Task: estimate the one-shot HSE06 on r²SCAN+rVV10 orbitals and geometries result for a free-standing (101) film of 8 cation layers cut from polar orthorhombic (Pca21) ZrO2 (polar axis c, with 4 H2O taken up on each face and 1 × (H⁺ taken off on the positive face and H⁺ added on the negative face) per 37 Å² cell) (remark: not checked against measurements; some molecules are loosely bound and turn easily; sensitive to the arrangement of H; the k-mesh can miss a band edge).
Answer: ionization energy at the positive polar face 6.97 eV, VBM depth below the vacuum level of the negative polar face 5.67 eV, χ (P⁺ surface) 1.75 eV, E_vac − E_CBM at the negative polar face 0.45 eV and theoretical VBM–CBM gap (counting any surface states) 5.22 eV

Task: estimate the r²SCAN+rVV10 result for a free-standing (100) slab of monoclinic (P21/c) Hf0.5Zr0.5O2 with 6 cation layers (Hf/Zr/Hf/Zr plane sequence, 1 substitutional NH on O sites per side per 27 Å² cell) (remark: not checked against measurements; sensitive to the arrangement of H; the k-mesh can miss a band edge).
Answer: mean ionization potential (IP) of the top and bottom surfaces 6.21 eV, electron affinity referenced to the mean vacuum level of the two surfaces 2.02 eV and theoretical VBM–CBM gap (counting any surface states) 4.18 eV

Q: What does r²SCAN+rVV10 give for an unsupported 5-cation-layer HfO2 (111) slab cleaved from the centrosymmetric orthorhombic Pbcn phase (orientation given for a 4.9 × 5.7 × 5.2 Å bulk cell, each surface carrying 4 adsorbed H2O per 48 Å²) (remark: the same calculation in HSE06 missed its lab check; some molecules are loosely bound and turn easily; sensitive to the arrangement of H; the k-mesh can miss a band edge)?
A: The depth of the bulk valence band maximum below the higher of the two surface vacuum levels is 7.30 eV and the depth of the bulk valence band maximum below the lower of the two surface vacuum levels is 6.88 eV.